BaSrTi₂O₆ in Pmma, superlattice period 2 + 2 by DFT-PBEsol => mean distance from Sr to its 12 nearest neighbours 2.766 Å